Calculated properties

Formula	Space group	Case	Theory	Remark	Result
rocksalt magnesium oxide	-	defect pair of interstitial H and a N atom occupying an O lattice site (H_{i}–N_{O}), charge +1, spin 1/2, about Cs symmetry, nucleus: Mg with 1 H at 1.94 Å, 5 O at 1.96 to 2.14 Å and 1 N at 2.29 Å, 2.29 Å from the atom with the most spin, mean of 2 alike	DD-PBE0 on HSE06 geometries	-	quadrupole coupling eQVzz/h of ²⁵Mg 3.25 MHz; net spin on the atom (in its Voronoi cell) 0.006 electrons
monoclinic hafnium oxide	-	defect pair of a Mg atom occupying a Hf lattice site and a F atom occupying an O lattice site (Mg_{Hf}–F_{O}), charge 0, spin 1/2, on the O site with 3 Hf at a mean 2.08 Å, about C1 symmetry, nucleus: Mg with 1 F at 2.07 Å and 6 O at 2.13 to 2.40 Å, part of the defect, 2.17 Å from the atom with the most spin	r2SCAN on HSE06 geometries	this charge is never the stable one	quadrupole coupling eQVzz/h of ²⁵Mg -4.66 MHz; net spin on the atom (in its Voronoi cell) -0.003 electrons
alpha-alumina	R-3c	defect pair of a Mg atom occupying an Al lattice site and a Hf atom occupying an Al lattice site (Mg_{Al}–Hf_{Al}), charge +1, spin 1/2, about C1 symmetry, nucleus: Mg with 6 O at 1.89 to 2.36 Å, part of the defect, 2.36 Å from the atom with the most spin	HSE06 hybrid DFT	-	quadrupole coupling eQVzz/h of ²⁵Mg 10.8 MHz; field-gradient asymmetry η 0.60; net spin on the atom (in its Voronoi cell) 0.005 electrons; net s spin on the atom (in its PAW sphere) -0.001 electrons; net d spin on the atom (in its PAW sphere) 0.001 electrons